Computed values

RPBE on r²SCAN geometries gives iridium impurity atoms dissolved in ruthenium aluminide (Pm-3m) (rich limits set by the pure elements or spontaneous vacancies, ignoring other compounds) (remark: the same calculation in r2SCAN missed its lab check) an equilibrium activation energy of diffusion by Ru vacancies, from its most stable site (Ru-rich) of 3.98 eV and an equilibrium activation energy of diffusion by Ru vacancies, from its most stable site (Al-rich) of 2.72 eV. rev-vdW-DF2//r²SCAN+rVV10 predicts that the etch step *TiCl2 + *Cl → TiCl3(g) (the Ti is an adatom, and takes Cl from the terrace) on Ti(0001) with 3.4 Cl/nm² on the terrace (1.19 nm² cell) (remark: not checked against measurements; its electronic state is in doubt; r2SCAN+rVV10's magnetism here may be an artefact) has an activation barrier (from an intermediate) of 0.74 eV and a reverse barrier (from an intermediate) of 0.43 eV. PW6B95-D3(BJ)//ωB97X-D3(BJ) gives the pre-reaction complex of the gas-phase protolysis ZrF4 + CH3CH(CH3)OH → Zr(CH3CH(CH3)O)F3 + HF (singlet) (remark: not checked against measurements) an enthalpy at 298 K relative to the separated reactants of -86.0 kJ/mol. ωB97M-V/C-PCM//B3LYP-D4 gives Si-H scission by F⁻ (aq., Si(SiH3)3-H cluster for Si) (4 further explicit waters, etchant at 1 mol/L, associative path) (remark: this method missed its lab check; the change with temperature is unreliable) a log10 of the Eyring rate per bond in s⁻¹ (80 °C, 1 mol/L of etchant) of -7.5. RPBE at r²SCAN's lattice predicts that Mg on Ga's site next to Si on Ga's site in zinc-blende GaAs (F-43m) (charge 0, Cs symmetry, local vibrational mode: the highest of 6) has a harmonic wavenumber (64-site cell, one k-point) of 393 cm-1. PBEsol ΔSCF on r²SCAN+rVV10 geometries gives a surface Pt atom (bonded to 9 Pt, and to C and Ni of the adsorbate; 0.1 Å above the adsorbate-free surface's top heavy atom) beside the adsorbed product of the step Ni(CO)4 → Ni(CO)3* + CO* on pristine Pt(111) (coverage 0.94 per nm²) (remark: its lab check passed, but had no case like this; the program warned about the relaxation's electronic state; the product may have lower forms) a core-level Pt 4f7/2 binding energy (from the Fermi level, calibrated to one measured line) of 71.17 eV and a core-level Pt 4f7/2 binding-energy shift (relative to the substrate's own line) of 0.11 eV. HSE06 on r²SCAN geometries predicts that an In atom (with a share of the trapped electrons; neighbours O at 2.14, 2.20, 2.25, 2.26 and 2.27 Å; nearest metal Ga at 2.81 Å; 2.0 Å from the defect) at an O vacancy with one H 3.9 Å away (charge -1; as H on metal; the missing O was bonded to 1 In, 2 Ga and 1 Zn; the metals nearest to the vacant site are Ga at 1.8 Å, In at 2.0 Å, In at 2.2 Å, Zn at 2.5 Å and In at 3.2 Å) in amorphous InGaZnO_x (In/Ga/Zn molar ratio 1/2/1) (remark: such values missed their lab check, which had only other elements; a learned potential made the glass; the structure isn't a minimum in HSE06; metals trap two of the electrons, and in HSE06 such forms are almost never as stable as charge +1; the sign means little, as η is near 1) has a quadrupole coupling C_Q of ¹¹⁵In of -111 MHz and a field-gradient asymmetry η of 1. HSE06 ΔSCF predicts that an O atom (bonded to 2 Si at 1.59 to 1.70 Å with an angle of 163°; 2.4 Å from the defect's centre; 0.4 Å into the Si0.75Ge0.25 from the interface) at a Ge vacancy (charge -1; spin moment 1 μB; 2.1 Å into the Si0.75Ge0.25 from the interface) in a stack of SiO2 on Si0.75Ge0.25(001) biaxially strained to the Si lattice constant (remark: atoms' shifts narrowly missed their lab check; one small model of the interface; the alloy is an ordered stand-in; the mean of any spin-split line; includes this model's interface dipole) has a core-level O 1s binding-energy shift (relative to the mean line inside the amorphous SiO2 without the defect) of -2.17 eV.